{"formula": "Ir(111)-(2×2) with 0.25 ML of O in fcc sites", "case": "surface Ir atom (bonded to O and 9 Ir, and to Ru of the adsorbate; 1.2 Å below the adsorbate-free surface's top heavy atom) beside the adsorbed product of the step Ru(EtCp)2 → Ru(EtCp)* + EtCp*, at a coverage of 0.98/nm²", "xc": "r²SCAN ΔSCF on r²SCAN+rVV10 geometries", "remark": "its lab check passed, but had no case like this; the product may have lower forms", "binding energy of the Ir 4f7/2 photoemission line (zero at the Fermi level, calibrated using one measured line) [eV]": 60.95, "Ir 4f7/2 CLS relative to the substrate component [eV]": 0.14, "initial-state part of BE(Ir 4f7/2) − BE(substrate Ir 4f7/2) [eV]": 0.09, "Ir 4f7/2 final-state shift vs. the substrate line [eV]": 0.05}